DFT results

RPBE run on in-plane F diffusion at the Rh(111)/TiN(111) coincidence interface (N-terminated TiN), periodic interface cell with 16:13 surface cells, 13.9° between the lattices, TiN strain -0.4% × -0.4% (remark: the same calculation in r2SCAN missed its lab check; an idealized interface) finished: F–V pair migration energy along [-101] (Rh sites) = 1.66 eV, F–V pair migration energy along [1-21] (Rh sites) = 1.66 eV